Calculated properties

Within r2SCAN+rVV10, a surface Ir atom (bonded to 9 Ir, and to N of the adsorbate; 0.1 Å above the adsorbate-free surface's top heavy atom; one of 2 alike) beside the adsorbed product of the step Ti(NMe2)4 → Ti(NMe2)3* + NMe2* on adsorbate-free Ir (111) facet (adsorbed at a surface density of 0.98 × 10¹⁴ per cm²) (remark: the product may have lower forms) is found to have a shortest Ir–Ir bond length of 2.63 Å, a maximum bond distance r_max(Ir–Ir) of 2.80 Å and an Ir–N(ads) bond length of 2.22 Å.